First-principles data

When In(EtCp) adsorbed on bare Cu(111) (1.14 intact molecules per nm²) is calculated with r2SCAN+rVV10, the shortest bond from adsorbate In to surface Cu is 2.61 Å, the largest change in In-C bond length on adsorption is -0.205 Å, the largest change in C-C bond length on adsorption is 0.019 Å and the largest change in C-H bond length on adsorption is 0.010 Å.